1. BiNi2Y5 in Fmmm, neutral interstitial Ni (Ni_i), 32-atom cell: HSE06 density of states within about 0.4 eV of the Fermi energy 0.703 states/eV per atom
2. InZr7 in Fm-3m, neutral interstitial H atom (H_i), 32-atom cell: SOGGA11 density of states within about 0.4 eV of the Fermi energy 1.380 states/eV per atom